First-principles data

Task: estimate the DFT (PBEsol) result for Cr$_3$Ni$_3$C$_2$N$_2$ in Cm, #8 (remark: doubtful: the cell and its end members may not have kept one structure).
Answer: mixing energy relative to Cr$_3$CN and Ni$_3$CN in the Cmcm structure -33.16 meV atom⁻¹